Simulation summary

Task: estimate the GLLB-SC result for CdMgTe2 (P3m1) (-1.6% biaxial strain in the (0001) plane).
Answer: hole effective mass (harmonic mean over directions) 0.353 m0